DFT results

crystal & case & functional & remark & ΔBE(Si 2p) vs. the interior mean of defect-free Si [eV] & initial-state contribution to the Si 2p core-level shift relative to the mean line position inside the defect-free Si [eV] & final-state contribution to the Si 2p core-level shift relative to the mean line inside defect-free Si [eV] \\
\hline
SiO2-covered Si(001) (model #2) & Si atom (bonded to 4 Si at 2.34 to 2.39 Å; 2.3 Å from the defect's centre; 1.5 Å into the Si from the interface) at an O vacancy with added H (charge +1; 1.3 Å into the Si from the interface) in a stack & PBEsol ΔSCF on HSE06 geometries & atoms' shifts narrowly missed their lab check; one small model of the interface; the frozen core made Si's shifts 12% too large in test molecules & 0.34 & 0.31 & 0.03 \\